{"compound": "Hf3S4Se2", "space_group": "P-3m1", "system": "neutral Cu interstitial, 36-atom cell, from the pure elements", "method": "PBE", "remark": "doubtful: it includes the strain energy of another functional's geometry", "ΔEf [eV]": 0.6}
{"compound": "In₄Se₃S", "space_group": "No. 156", "system": "neutral S on the Se site (site 1 of 3), 32-atom cell, from the pure elements", "method": "MACE-MPA-0+D3(BJ) (machine-learned potential)", "ΔEf [eV]": -0.2}
{"compound": "Al₂S₃", "space_group": "No. 167", "system": "neutral Al vacancy, 30-atom cell, S-rich", "method": "r2SCAN", "remark": "doubtful: it includes the strain energy of another functional's geometry", "ΔEf [eV]": 3.5}
{"compound": "LaYAl2O6", "space_group": "R32", "system": "neutral O vacancy (6-fold site), 40-atom cell, from the pure elements", "method": "PBEsol", "remark": "doubtful: it includes the strain energy of another functional's geometry", "ΔEf [eV]": 6.3}
{"compound": "PtTiSi", "space_group": "No. 216", "system": "neutral Li at an interstitial site, 24-atom cell, from the pure elements", "method": "PET-OMat-S (machine-learned potential)", "ΔEf [eV]": -0.3}
{"compound": "Pt3S2Se4", "space_group": "P-3m1", "system": "neutral Se vacancy (site 2 of 2), 36-atom cell, from the pure elements", "method": "r²SCAN+D3(BJ)-ATM", "remark": "doubtful: it includes the strain energy of another functional's geometry", "ΔEf [eV]": 2.0}
{"compound": "Ag₅Au₃", "space_group": "No. 187", "system": "neutral Ag vacancy (site 2 of 3), 24-atom cell, Ag-rich", "method": "PET-OMat-S (machine-learned potential)", "ΔEf [eV]": 0.7}
{"compound": "half-Heusler SnPtTi", "system": "neutral Ti on the Pt site, 24-atom cell, from the pure elements", "method": "PBEsol", "ΔEf [eV]": 4.5}
{"compound": "Al₃Hf₂", "space_group": "No. 43", "system": "neutral Al vacancy (11-fold site), 30-atom cell, Hf-rich", "method": "PBEsol", "ΔEf [eV]": 1.8}
{"compound": "Zr₃HfO₈", "space_group": "No. 38", "system": "neutral Zr self-interstitial, 24-atom cell, from the pure elements", "method": "PBE", "remark": "doubtful", "ΔEf [eV]": 3.5}
{"compound": "AlInAsSb", "space_group": "No. 25", "system": "neutral Al vacancy, 32-atom cell, from the pure elements", "method": "PET-OMAD-S (machine-learned potential)", "ΔEf [eV]": 2.3}
{"compound": "ZrHfSe₄", "system": "neutral Hf on the Zr site in a sheet, 24-atom cell, from the pure elements", "method": "PET-OMat-S (machine-learned potential)", "ΔEf [eV]": 0.0}
{"compound": "AlScN₂", "space_group": "No. 12", "system": "neutral Sc vacancy, 32-atom cell, from the pure elements", "method": "LDA", "remark": "doubtful: it includes the strain energy of another functional's geometry", "ΔEf [eV]": 9.7}
{"compound": "Sn₃Ge₃N₈", "space_group": "No. 174", "system": "neutral Ge on the Sn site, 28-atom cell, from the pure elements", "method": "PBE", "ΔEf [eV]": -0.8}
{"compound": "Sc₅YN₆", "space_group": "No. 12", "system": "neutral Li at an interstitial site, 24-atom cell, from the pure elements", "method": "PBEsol", "remark": "doubtful: it includes the strain energy of another functional's geometry", "ΔEf [eV]": 2.4}
{"compound": "Sn4As3", "space_group": "R-3m", "system": "neutral Sn vacancy (3-fold site), 28-atom cell, Sn-rich", "method": "r²SCAN+rVV10", "remark": "doubtful: it includes the strain energy of another functional's geometry", "ΔEf [eV]": 1.0}
{"compound": "MnB₂", "space_group": "No. 191", "system": "neutral Mn vacancy, 24-atom cell, B-rich", "method": "PBE", "remark": "not the ground state", "ΔEf [eV]": 0.2}
{"compound": "SnO", "space_group": "No. 31", "system": "neutral O self-interstitial, under +2.4% of biaxial strain in the (010) plane, 32-atom cell, Sn-rich", "method": "r2SCAN", "remark": "doubtful: it includes the strain energy of another functional's geometry", "ΔEf [eV]": 1.5}
{"compound": "InGaAl2N4", "space_group": "P-42m", "system": "neutral N-on-Al antisite, 32-atom cell, from the pure elements", "method": "PBE", "ΔEf [eV]": 8.6}
{"compound": "Al₃Ga₂As₄Sb", "space_group": "No. 8", "system": "neutral As vacancy (site 1 of 4), 30-atom cell, from the pure elements", "method": "LDA", "remark": "doubtful: it includes the strain energy of another functional's geometry", "ΔEf [eV]": 3.5}
{"compound": "SnGe₃Si₂N₈", "space_group": "No. 6", "system": "neutral Ge vacancy (site 3 of 3), 28-atom cell, from the pure elements", "method": "AM05", "remark": "doubtful: it includes the strain energy of another functional's geometry", "ΔEf [eV]": 8.9}
{"compound": "Hf₂CSn MAX phase", "space_group": "No. 194", "system": "neutral Hf on the Sn site, 32-atom cell, from the pure elements", "method": "r2SCAN", "ΔEf [eV]": 1.6}
{"compound": "Al₂Ga₃InSb₆", "space_group": "No. 156", "system": "neutral Ga vacancy (site 2 of 3), 36-atom cell, from the pure elements", "method": "PBE", "remark": "doubtful: it includes the strain energy of another functional's geometry", "ΔEf [eV]": 1.7}
{"compound": "Ga2Al2AsSb3", "space_group": "Pm", "system": "neutral Sb vacancy (site 3 of 3), 32-atom cell, from the pure elements", "method": "PET-OMat-S (machine-learned potential)", "ΔEf [eV]": 2.4}
{"compound": "rock-salt CdS", "space_group": "Fm-3m", "system": "neutral S vacancy, 32-atom cell, S-rich", "method": "r2SCAN", "ΔEf [eV]": 3.0}
{"compound": "FeSr₂H₆", "space_group": "No. 225", "system": "neutral Fe self-interstitial, 36-atom cell, from the pure elements", "method": "r²SCAN+rVV10", "remark": "doubtful: it includes the strain energy of another functional's geometry", "ΔEf [eV]": 2.7}
{"compound": "MoWS₂Se₂", "space_group": "No. 187", "system": "neutral Se on the Mo site, 24-atom cell, from the pure elements", "method": "rev-vdW-DF2", "ΔEf [eV]": 5.4}
{"compound": "S-phase Al₂CuMg", "system": "neutral Al self-interstitial, 32-atom cell, from the pure elements", "method": "r2SCAN", "ΔEf [eV]": 2.0}
{"compound": "Ti₂CN", "space_group": "No. 166", "system": "neutral Ti vacancy (next to 6 C), 32-atom cell, from the pure elements", "method": "PET-OMat-S (machine-learned potential)", "ΔEf [eV]": 7.3}
{"compound": "Pb₅S₄Te", "space_group": "No. 87", "system": "neutral Pb vacancy (next to 4 S and 2 Te), 30-atom cell, from the pure elements", "method": "r²SCAN+rVV10", "remark": "doubtful: it includes the strain energy of another functional's geometry", "ΔEf [eV]": 2.0}
{"compound": "Al₄InP₃As₂", "space_group": "No. 8", "system": "neutral P vacancy (next to 3 Al and 1 In), 30-atom cell, from the pure elements", "method": "PBE", "ΔEf [eV]": 3.7}
{"compound": "NbP", "space_group": "No. 109", "system": "neutral Nb vacancy, 36-atom cell, P-rich", "method": "PBEsol", "remark": "doubtful", "ΔEf [eV]": 2.6}